We ran HSE12 on hexagonal GaMg<sub>2</sub> (0001) (space group P6<sub>3</sub>/mmc) (21.6 Å thin film) and found that its density of states within about 0.2 eV of the Fermi level is 0.297 states/eV per atom.
We ran DFT-PBEsol on monoclinic Bi<sub>2</sub>Ca<sub>3</sub>Pd<sub>4</sub> (001) (space group C2/m) (8.9 Å thin film) and found that its density of states within about 0.2 eV of the Fermi level is 0.359 states/eV per atom.
We ran DFT-PBEsol on a (110) film of Ba2Zn (about 12 Å thick) and found that its density of states within about 0.2 eV of the Fermi level is 1.087 states/eV per atom.
When the (10-10) surface of Mg2Ge (space group P-62m) (18.5 Å film) is calculated with DFT-PBEsol, the density of states within about 0.2 eV of the Fermi level is 0.247 states/eV per atom.